DFT results

According to r2SCAN+rVV10, the P6_3/mmc Hf (10-11)/Fm-3m TiN (100) interface has an ideal work of separation of 3.45 J m-2, a d_min (film–substrate) of 2.17 Å and a ΔΦ (film relative to the substrate) of 1.26 eV.

According to r2SCAN+rVV10, the P6_3/mmc BN (0001)/R-3m CaCN2 (01-12) interface has an ideal work of separation of 0.339 J m-2, a d_min (film–substrate) of 2.97 Å and a dipole potential step across the interface of -0.105 eV.

According to r2SCAN+rVV10 with HSE06 band edges, P63/mmc Mg(10-11) on Ia-3 Pr2O3(110) (remark: this method failed a lab check: a barrier's change between two metals on one substrate; 4f levels left out) has an n-type barrier height of 1.09 eV and a p-type barrier height of 3.96 eV.

According to r2SCAN+rVV10, the P4/mmm NbIr (100)/I4/mmm Bi2O2Te (103) interface, coincidence cell 2 (remark: this method failed a lab check: work of separation) has an ideal work of separation of 2.61 J m-2.